First-principles data

r2SCAN run on tetragonal HfPd12In3 (space group P4/mmm) finished: mean Bader charge (Hf) = 1.87 e, mean Bader charge (Pd) = -0.36 e, mean Bader charge (In) = 0.84 e
r2SCAN+U run on rhombohedral PbNi2GeO6 (space group R3) finished: effective density of valence states at 300 K = 1.3e+21 per cm³, distance to the next valence band of its spin = 0.00 eV, distance to the valence top of the other spin = 0.07 eV
r2SCAN run on trigonal BiAlV2O8 (space group P-3m1) finished: bulk over shear modulus = 2.98, longitudinal sound speed = 5.94 km/s, transverse sound speed = 2.86 km/s, mean sound speed = 3.21 km/s, Debye temperature = 404 K, minimum lattice thermal conductivity = 1.2 W/(m K)
r2SCAN run on tetragonal Ag6ZnSb (space group P4/mmm) finished: mean Bader basin volume (Ag) = 17.8 Å³, mean Bader basin volume (Zn) = 14.5 Å³, mean Bader basin volume (Sb) = 22.2 Å³
r2SCAN+rVV10 shifted to the HSE06 gap run on orthorhombic La2YCuTe5 (space group Cmc21) finished: refractive index at 589 nm (along a) = 3.56, refractive index at 589 nm (along b) = 3.90, refractive index at 589 nm (along c) = 3.71
r2SCAN+rVV10 shifted to the HSE06 gap run on orthorhombic Ra(H2PO2)2 (space group Ccce) finished: onset of direct absorption at 1 per μm = 7.12 eV, computed onset above band gap = 0.90 eV, onset of direct absorption at 10 per μm = 7.43 eV, direct absorption at 589 nm = 0.00 per μm, efficiency of an ideal solar cell 0.5 μm thick by direct absorption = 0.0 %
r2SCAN+rVV10 run on tetragonal CuInSiTe4 (space group I-4) finished: electron density of states mass = 0.88 m_e, effective density of conduction states at 300 K = 2.1e+19 per cm³, distance to the next conduction band = 0.00 eV, hole mass = 0.54 m_e, hole density of states mass = 1.0 m_e, effective density of valence states at 300 K = 2.6e+19 per cm³
r2SCAN run on Ba2Ag5In4 (space group Fmmm) finished: plasma frequency = 3.44 eV, rms Fermi velocity = 5.38 ×10⁵ m/s, resistivity times mean free path = 24.1 ×10⁻¹⁶ Ω m², lowest plasma frequency = 3.28 eV, highest plasma frequency = 3.62 eV, resistivity times mean free path along best axis = 23.0 ×10⁻¹⁶ Ω m²
r2SCAN run on monoclinic La2ScInO6 (space group P21/c) finished: electron mass (along b) = 1.7 m_e, electron mass (at 6° from c) = 2.3 m_e, electron mass (at 6° from the normal to the bc plane) = 4.9 m_e
r2SCAN run on tetragonal LaNiBC (space group P4/nmm) finished: unscreened plasma energy of free electrons = 2.54 eV, least unscreened plasma energy over polarisations = 1.78 eV, lowest plasmon = 12.32 eV, sunlight absorbed by an opaque piece = 53 %, daylight through a 10 nm film = 31 %, width of hyperbolic range = 0.00 eV
r2SCAN run on orthorhombic EuAl (space group Pmmn) finished: elastic constant (C11) = 80.0 GPa, elastic constant (C12) = 16.6 GPa, elastic constant (C13) = 22.2 GPa, elastic constant (C22) = 70.0 GPa, elastic constant (C23) = 19.1 GPa, elastic constant (C33) = 84.5 GPa
HSE06 run on monoclinic BaNb(PO4)2 (space group C2/m) finished: computed band gap = 2.29 eV
r2SCAN run on tetragonal La5In4Ge (space group P4/mmm) finished: unscreened plasma energy of free electrons = 3.00 eV, least unscreened plasma energy over polarisations = 2.93 eV, lowest plasmon = 11.75 eV, plasmonic quality −ε1/ε2 at 633 nm = 0.14, sunlight absorbed by an opaque piece = 40 %, daylight through a 10 nm film = 21 %
r2SCAN run on Sc3AgGa12 (space group P4/mmm) finished: permittivity at 633 nm (ε1) = -20, permittivity at 633 nm (ε2) = 36
r2SCAN+rVV10 run on CsZnAuS2 (space group Cmme) finished: electron density of states mass = 0.61 m_e, effective density of conduction states at 300 K = 1.2e+19 per cm³, distance to the next conduction band = 0.00 eV, hole mass = 0.53 m_e, hole density of states mass = 2.4 m_e, effective density of valence states at 300 K = 9.5e+19 per cm³
r2SCAN run on hexagonal Ca10Pt7Ge3 (space group P63/mcm) finished: electrons per atom (filled shells, Pt 5d) = 9.4, band centre from the Fermi level (filled shells, Pt 5d) = -3.15 eV, electrons per atom (filled shells, Ge 4s) = 1.6, band centre from the Fermi level (filled shells, Ge 4s) = -8.80 eV, electrons per atom (filled shells, Ge 4p) = 3.6, band centre from the Fermi level (filled shells, Ge 4p) = -2.78 eV